Ru4CuGa5 [P4/mmm, no. 123] by DFT (r2SCAN) -> real relative permittivity (n² − k²) at 633 nm 2.4, imaginary permittivity ε″ at 633 nm 12
Sc4NbZn5 [P4/mmm, no. 123] by DFT (r2SCAN) -> real relative permittivity (n² − k²) at 633 nm 1.1, imaginary permittivity ε″ at 633 nm 19
orthorhombic BaNi2P4 by DFT (r2SCAN) -> real relative permittivity (n² − k²) at 633 nm 4.3, imaginary permittivity ε″ at 633 nm 13
Zn2Ga6Sn [P4/mmm, no. 123] by DFT (r2SCAN) -> real relative permittivity (n² − k²) at 633 nm -52, imaginary permittivity ε″ at 633 nm 25
V2W3Mo2 [C2/m, no. 12] by DFT (r2SCAN) -> real relative permittivity (n² − k²) at 633 nm -0.49, imaginary permittivity ε″ at 633 nm 26
ordered Li2AuIn0.5Al0.5 [P-4m2, no. 115] by DFT (r2SCAN) -> real relative permittivity (n² − k²) at 633 nm -15, imaginary permittivity ε″ at 633 nm 3.4
Y5NbN6 [C2/m, no. 12] by DFT (r2SCAN) -> real relative permittivity (n² − k²) at 633 nm 1.3, imaginary permittivity ε″ at 633 nm 2.7
YMnC2 [P6_3/mmc, no. 194] by DFT (r2SCAN) -> real relative permittivity (n² − k²) at 633 nm 5.4, imaginary permittivity ε″ at 633 nm 7.2
Ba2Sr6IrPt [Fm-3m, no. 225] by DFT (r2SCAN) -> real relative permittivity (n² − k²) at 633 nm -0.03, imaginary permittivity ε″ at 633 nm 12
HfCuB [Cmcm, no. 63] by DFT (r2SCAN) -> real relative permittivity (n² − k²) at 633 nm 8.9, imaginary permittivity ε″ at 633 nm 19
NiPdCuAl [I-4m2, no. 119] by DFT (r2SCAN) -> real relative permittivity (n² − k²) at 633 nm -7.8, imaginary permittivity ε″ at 633 nm 16
BaPt2Zn [R-3m, no. 166] by DFT (r2SCAN) -> real relative permittivity (n² − k²) at 633 nm -0.54, imaginary permittivity ε″ at 633 nm 8.2
Zr2Pd3Al [P6_3/mmc, no. 194] by DFT (r2SCAN) -> real relative permittivity (n² − k²) at 633 nm -3.7, imaginary permittivity ε″ at 633 nm 20
HfPd6Ga [P4/mmm, no. 123] by DFT (r2SCAN) -> real relative permittivity (n² − k²) at 633 nm 7.6, imaginary permittivity ε″ at 633 nm 34
Hf3Mn2Pt [P4/mmm, no. 123] by DFT (r2SCAN) -> real relative permittivity (n² − k²) at 633 nm 3.8, imaginary permittivity ε″ at 633 nm 24
ZrRu4Zn2Ge [P4/mmm] by DFT (r2SCAN) -> real relative permittivity (n² − k²) at 633 nm 2.1, imaginary permittivity ε″ at 633 nm 13